Simulation summary

Crystal & System & Theory & Work function [eV] \\
\hline
La$_6$AgIn$_5$ & (010)-oriented film, t$_{film}$ ≈ 8 Å, surface ∥ parent {110}_cubic & WC & 2.97 \\